Calculated properties

With r2SCAN meta-GGA, we obtain for Na2PbZn2S4 (space group C2/m) a reciprocal of the direction-averaged inverse hole effective mass of 0.676 m₀.
With PBEsol+D3(BJ), we obtain for KMgBiI6 (space group P312) (+0.5% biaxial strain in the (0001) plane) a calculated direct band gap of 2.843 eV.